Simulation summary

When a (010)-oriented IrRh$_{2}$In$_{3}$ surface (space group Cmmm, No. 65) (19.7 Å thick) is calculated with HSE12s (remark: doubtful: it includes the strain energy of another functional's geometry), the surface energy is 1.48 J/m2.
When a (11-20)-oriented LaZnAsN surface (space group P6$_{3}$mc, No. 186) (4.0 Å thick) is calculated with LDA (remark: doubtful: it includes the strain energy of another functional's geometry), the surface energy is 0.89 J/m2.
When a (010)-oriented TiW$_{2}$AgAl$_{5}$ surface (space group Fmm2, No. 42) (20.2 Å thick) is calculated with r²SCAN+rVV10 (remark: doubtful: it includes the strain energy of another functional's geometry), the surface energy is 2.02 J/m2.
When a (110)-oriented InGa$_{4}$Al surface (space group C2/m, No. 12) (11.8 Å thick) is calculated with PET-OMat-S (machine-learned potential), the surface energy is 0.50 J/m2.
When a (110)-oriented ZrRuCoGa surface (space group F-43m, No. 216) (10.8 Å thick) is calculated with PET-OMat-S (machine-learned potential), the surface energy is 1.85 J/m2.
We ran PBEsol on a (101)-oriented MnFe$_{2}$F$_{8}$ surface (space group I-42m, No. 121) (8.7 Å thick) (remark: not the ground state) and found that its surface energy is 0.31 J/m2.
We ran HSE06 on a (010)-oriented Cu$_{2}$InSeS$_{2}$ surface (space group Cc, No. 9) (11.6 Å thick) (remark: doubtful: it includes the strain energy of another functional's geometry) and found that its surface energy is 0.48 J/m2.
When a (010)-oriented Pb$_{2}$Sn$_{2}$SeTe$_{3}$ surface (space group C2/m, No. 12) (4.4 Å thick) is calculated with HISS (remark: doubtful: it includes the strain energy of another functional's geometry), the surface energy is 0.16 J/m2.
When a (001)-oriented Mg$_{8}$In$_{3}$ surface (space group C2/m, No. 12) (11.1 Å thick) is calculated with mBEEF (remark: doubtful: it includes the strain energy of another functional's geometry), the surface energy is 0.75 J/m2.
When a (010)-oriented InTeS surface (space group P2$_{1}$/c, No. 14) (10.4 Å thick) is calculated with MS-B86bl (remark: doubtful: it includes the strain energy of another functional's geometry), the surface energy is 0.08 J/m2.
We ran r2SCAN on a (11-20)-oriented CaZnGe surface (space group P6$_{3}$/mmc, No. 194) (4.2 Å thick) and found that its surface energy is 1.05 J/m2.
When a (110)-oriented Ta$_{4}$Rh$_{5}$In surface (space group P4/mmm, No. 123) (4.1 Å thick) is calculated with r2SCAN, the surface energy is 2.29 J/m2.
When a (001)-oriented RuRh$_{4}$ surface (space group I4/m, No. 87) (7.5 Å thick) is calculated with mBEEF (remark: doubtful: it includes the strain energy of another functional's geometry), the surface energy is 2.69 J/m2.
We ran PET-OMat-S (machine-learned potential) on a (010)-oriented InGa$_{3}$PAs$_{3}$ surface (space group P1, No. 1) (6.0 Å thick) and found that its surface energy is 0.55 J/m2.
When a (010)-oriented TiSn$_{2}$ surface (space group Fddd, No. 70) (7.3 Å thick) is calculated with r2SCAN, the surface energy is 0.95 J/m2.
When a (001)-oriented MgS$_{2}$ surface (space group Pa-3, No. 205) (12.1 Å thick) is calculated with PBEsol+D3 (remark: doubtful: it includes the strain energy of another functional's geometry), the surface energy is 0.72 J/m2.